Simulation summary

At the PBEsol ΔSCF on r2SCAN+rVV10 geometries level, a surface O atom (bonded to 3 Si; 3.7 Å below the adsorbate-free surface's top heavy atom) beside intact adsorbed TaCl5 on amorphous SiO2 after drying, with 1.4 free OH/nm² and exposed, strained Si centers (θ = 0.69 nm⁻²) (remark: its lab check passed, but had no case like this; one small patch, and a learned potential made the glass; the surface is metastable, as it has a lower form; at best metastable, as a reacted form is lower; a bond of the surface opens) shows a core-level O 1s binding energy (from the vacuum level of the adsorbate-free surface, calibrated to one measured line) of 539.46 eV and a core-level O 1s binding-energy shift (relative to the substrate's own line) of 1.28 eV.